When C15 TaV2 in Fd-3m is calculated with optB88-vdW, the formation energy is -0.10 eV/atom.

We ran PET-OMat-S (machine-learned potential) on Ni₂PtMn in Cmmm, orthorhombic (remark: not the ground state) and found that its formation energy is -0.16 eV/atom.